DFT results

r2SCAN predicts that rhombohedral Ti₂CO in R3̄m has a volumetric mass density of 5.14 g cm⁻³, a decomposition energy (negative if stable) of -9 meV per atom, a cohesive energy of 6.91 eV/atom and a N(EF) of 0.41 per eV per atom.

r2SCAN predicts that hexagonal FeBe₂ in P6₃/mmc has an atomic volume of 8.6 Å3/atom.

r2SCAN+rVV10 gives tetragonal RbIr₂B₂ in I4/mmm a volumetric mass density of 8.61 g cm⁻³, a decomposition energy (negative if stable) of -48 meV per atom, a cohesive energy of 5.99 eV/atom and a N(EF) of 0.24 per eV per atom.

r2SCAN predicts that ThPa3V5Si3O28 in P1 has an E_f of -3.08 eV/atom.

r2SCAN+rVV10 predicts that MgAlTe2I in I-42d has an incompressibility of 27 GPa.

r2SCAN gives tetragonal FeCo₄Ga₅ in P4/mmm a largest atomic magnetic moment of 2.41 μB, a Js of 0.00 T, a Fermi-level spin polarization magnitude of 2 % and an energetic preference for ferromagnetism over the lowest-lying alternative ordering of -15 meV per magnetic atom.

r2SCAN predicts that Hf3IrPtCuInSnSb in P3m1 has a total magnetic moment per atom of 0.00 μB per atom.

r2SCAN gives the orthorhombic Mo₂NiPt (001) surface in Pmma (no spin) a WF of 5.20 eV.

HSE06 gives orthorhombic Be₂Al₅Si₂As₉ in C222₁ a calculated Eg of 1.82 eV.

r2SCAN+rVV10 gives orthorhombic HgGaS₂Cl in Pnnm a volumetric mass density of 5.21 g cm⁻³, a decomposition energy (negative if stable) of 20 meV per atom and a cohesive energy of 2.97 eV/atom.

LDA gives α-SnWO₄ a G-modulus of 42 GPa and a modulus of elasticity in tension of 109 GPa.

r2SCAN+rVV10 predicts that orthorhombic CsRbCd₂BrCl₅ in Pmc2₁ has a total magnetic moment per atom of 0.00 μB per atom.

r2SCAN+U gives monoclinic Pb₂Mn₃O₈ in C2/m an incompressibility of 62 GPa.

HSE06+D3 gives Cd4(NO3)F7 in Cm an atomic volume of 12.7 Å3/atom.

r2SCAN+rVV10 gives SrDy3Si4 in P21/m an atomic volume of 22.6 Å3/atom.

r2SCAN gives trigonal Ni₃BeSi₂ in P3̄m1 an atomic volume of 10.2 Å3/atom.